When zinc-blende GaSb in F-43m is calculated with PBEsol (partly with r2SCAN force constants) + Boltzmann transport (3- and 4-phonon scattering) (remark: the host's gap nearly or wholly closes in this functional; only informally compared with measurements), the isotopically pure lattice thermal conductivity at 300 K is 30.8 W/mK.